{"formula": "one nitrogen atom introduced into the amorphous MoN structure", "case": "one cell, ground-state site, nearby Mo at 2.02, 2.04, 2.09 and 2.13 Å", "xc": "r²SCAN", "remark": "a learned potential made the glass", "lowest of the three N vibrational frequencies with host atoms fixed [cm^-1]": 467, "N vibrational frequency (host atoms fixed, middle of three modes) [cm^-1]": 564, "ν_max of the three N modes (host fixed) [cm^-1]": 613}
{"formula": "transition state for N diffusion into Mo(110)", "case": "the most weakly bound atom of an adsorbed layer of 10.7 N atoms/nm² (6 per cell), with the others left on the surface, between its most stable site up to 2.15 Å deep and that 2.15 to 4.3 Å deep", "xc": "rev-vdW-DF2", "frozen-host vibration frequency of the nitrogen atom for the softer of its two modes transverse to the path [cm^-1]": 618, "higher frequency of the two N modes orthogonal to the reaction coordinate in a rigid host [cm^-1]": 681}
{"formula": "one nitrogen atom introduced into the amorphous Ti₄₂Si₈N₅₀ structure", "case": "in one cell, at the highest saddle of the easiest endless path, with nearby atoms N 1.39, Ti 2.02, Ti 2.02, Ti 2.13, Ti 2.17 Å away", "xc": "r²SCAN", "remark": "a learned potential made the glass; no mode is imaginary here, as the unstable one also moves the host", "lowest of the three N vibrational frequencies with host atoms fixed [cm^-1]": 233, "N vibrational frequency (host atoms fixed, middle of three modes) [cm^-1]": 533, "ν_max of the three N modes (host fixed) [cm^-1]": 827}
{"formula": "interstitial N in the Ru(0001) subsurface", "case": "6 N* per cell, areal density 10.5 nm⁻², weakest-binding one moved to its minimum-energy site in the first 2.15 Å under the surface, other N* staying adsorbed", "xc": "rev-vdW-DF2", "lowest of the three vibrational frequencies of N (host atoms fixed) [cm^-1]": 585, "middle of the three vibrational frequencies of N (host atoms fixed) [cm^-1]": 593, "N local vibrational mode (LVM) frequency, highest of three, host frozen [cm^-1]": 773}
{"formula": "transition state for N diffusion into Ir(111)", "case": "N overlayer of areal density 10.3 nm⁻² (6 atoms per cell), most weakly held atom between its optimal sites on the surface and no more than 2.15 Å beneath it, remainder left adsorbed", "xc": "rev-vdW-DF2", "frozen-host vibration frequency of the nitrogen atom for the softer of its two modes transverse to the path [cm^-1]": 682, "higher frequency of the two N modes orthogonal to the reaction coordinate in a rigid host [cm^-1]": 882}
{"formula": "subsurface N interstitial at the Si-terminated ZrSi₂(021) surface", "case": "axes c < a < b, 1.6 N atoms/nm², most stable site 2.58 to 5.16 Å deep", "xc": "rev-vdW-DF2", "lowest of the three vibrational frequencies of N (host atoms fixed) [cm^-1]": 322, "middle of the three vibrational frequencies of N (host atoms fixed) [cm^-1]": 578, "N local vibrational mode (LVM) frequency, highest of three, host frozen [cm^-1]": 708}
{"formula": "interstitial N in the Al(111) subsurface", "case": "2.0 nitrogen atoms per nm², in the most stable of the sites lying up to 2.15 Å under the surface", "xc": "rev-vdW-DF2", "lowest of the three vibrational frequencies of N (host atoms fixed) [cm^-1]": 523, "middle of the three vibrational frequencies of N (host atoms fixed) [cm^-1]": 532, "N local vibrational mode (LVM) frequency, highest of three, host frozen [cm^-1]": 548}
{"formula": "the transition state for diffusion of N into the Ta(110) surface", "case": "1.6 N atoms/nm², between its most stable site on the surface and that up to 2.15 Å deep", "xc": "rev-vdW-DF2", "frozen-host vibration frequency of the nitrogen atom for the softer of its two modes transverse to the path [cm^-1]": 449, "higher frequency of the two N modes orthogonal to the reaction coordinate in a rigid host [cm^-1]": 688}
{"formula": "an extra N atom in amorphous Ta36Si14N50", "case": "in one cell, at the highest saddle of the easiest endless path, with nearby atoms Si 1.66, Ta 2.03, Ta 2.05 Å away", "xc": "r²SCAN", "remark": "a learned potential made the glass; no mode is imaginary here, as the unstable one also moves the host", "lowest of the three N vibrational frequencies with host atoms fixed [cm^-1]": 189, "N vibrational frequency (host atoms fixed, middle of three modes) [cm^-1]": 500, "ν_max of the three N modes (host fixed) [cm^-1]": 963}
{"formula": "transition state for N diffusion into Si-terminated IrSi(011)", "case": "axes b < a < c, 1.3 N atoms/nm², between its most stable site on the surface and that up to 2.15 Å deep", "xc": "rev-vdW-DF2", "remark": "a whole plane shifted sideways, so it may depend on the slab's size", "frozen-host vibration frequency of the nitrogen atom for the softer of its two modes transverse to the path [cm^-1]": 522, "higher frequency of the two N modes orthogonal to the reaction coordinate in a rigid host [cm^-1]": 596}
{"formula": "subsurface interstitial N under the Ni/Si-terminated NiSi(111) surface", "case": "axes b < a < c, the most weakly bound atom of an adsorbed layer of 10.4 N atoms/nm² (8 per cell), with the others left on the surface, most stable site up to 2.15 Å deep", "xc": "rev-vdW-DF2", "remark": "a whole plane shifted sideways, so it may depend on the slab's size; metastable, as a structure with a displaced host atom lies lower", "lowest of the three vibrational frequencies of N (host atoms fixed) [cm^-1]": 340, "middle of the three vibrational frequencies of N (host atoms fixed) [cm^-1]": 556, "N local vibrational mode (LVM) frequency, highest of three, host frozen [cm^-1]": 742}
{"formula": "transition state for N diffusion into Cu(111)", "case": "between the most stable absorbed states of N at depths ≤ 2.15 Å and 2.15–4.3 Å, at 2.0 atoms/nm²", "xc": "rev-vdW-DF2", "frozen-host vibration frequency of the nitrogen atom for the softer of its two modes transverse to the path [cm^-1]": 672, "higher frequency of the two N modes orthogonal to the reaction coordinate in a rigid host [cm^-1]": 679}
{"formula": "transition state for N diffusion into Pt(111)", "case": "N overlayer of areal density 4.2 nm⁻² (2 atoms per cell), most weakly held atom between its optimal sites on the surface and no more than 2.15 Å beneath it, remainder left adsorbed", "xc": "rev-vdW-DF2", "frozen-host vibration frequency of the nitrogen atom for the softer of its two modes transverse to the path [cm^-1]": 724, "higher frequency of the two N modes orthogonal to the reaction coordinate in a rigid host [cm^-1]": 727}